With GGA-PBEsol, we obtain for the amorphous phase of Ni$_{54}$Al$_{36}$O$_{10}$ (rapidly cooled from the liquid state) (remark: its elements have begun to separate, so it may depend on the cell's size; a learned potential made the glass) an O–O distance of closest approach of 2.42 Å, a min. O-to-Al NN distance of 1.71 Å, a min. O-to-Ni NN distance of 1.87 Å, an Al–Al distance of closest approach of 2.56 Å, a min. Al-to-Ni NN distance of 2.24 Å and a Ni–Ni distance of closest approach of 2.26 Å.